DFT results

Rb2Ag2HfS4 (C222, #21) / DD-r²SCANH with spin-orbit coupling / DD-r²SCANH direct–fundamental gap difference Eg,dir − Eg: 0.52 eV
Sc2Pt (Pnma, #62) / r2SCAN / formation energy E_f of the most favorable swap defect between two different elements: 3.04 eV
Ca2V3O8 (C2/m, #12) / a learned potential, on slabs that it relaxed and DFT didn't / weighted surface energy ⟨γ⟩ from the Wulff construction (slabs optimised with an ML potential, not with DFT): 0.89 J m-2 / area fraction of the dominant facet family in the Wulff shape (MLIP-relaxed slabs, no DFT relaxation): 48 % / flatness of the Wulff polyhedron based on surface slabs relaxed only with a machine-learned force field: 1.24 / elongation of the equilibrium crystal shape from slabs relaxed with a machine-learned potential rather than DFT: 1.16 / sphericity Ψ of the Wulff construction from slabs optimized with a machine-learned interatomic potential and not with DFT: 0.91
KSrBi2 (C2/m, #12) / r2SCAN / incompressibility: 17 GPa
Cu18Sc17RhO36 (P-3m1, #164) / r²SCANh / computed band gap: 2.99 eV
AgMg2InS4 (Cm, #8) / r2SCAN / cell volume per atom: 23.5 Å³/atom
Gd3GaO6 (Cmc21, #36) / HSE06, on the structure from r²SCAN / optical dielectric constant: 3.81
Ba16Cu32O31S (Imm2) / HSE06 / E_f: -1.41 eV/atom
Sn3SiO5 (Cc, #9) / HSE06 / computed lowest direct bandgap: 2.74 eV / computed Eg (with SOC): 2.44 eV
HoU2Ni9 (R-3m, #166) / r2SCAN / cell volume per atom: 13.7 Å³/atom
CaFe2O4-type BaLa2O4 / r²SCAN+rVV10 / E_f: -3.49 eV/atom
Er3CuAl3Si2 (P-62m, #189) / r2SCAN / G-modulus: 67 GPa / Young modulus: 163 GPa
(001)-oriented Sb3Se4 surface (C2/m, #12) / r²SCAN+D4 / work function φ: 4.64 eV
(100)-oriented Sc2Ir3Al surface (Cmmm, #65) / PBEsol / work function φ: 4.46 eV
AgInTeSe (Cc, #9) / r²SCAN+rVV10 / density: 5.85 g/cm3 / formation energy with respect to competing phases: 6 meV/atom / E_coh: 3.14 eV/atom
Sc4CoAs (Pnma) / r2SCAN / cell volume per atom: 19.4 Å³/atom